Calculations on C₃H₁₂AlN (space group No. 160) with evGW@r2SCAN yield a calculated band gap of 9.96 eV.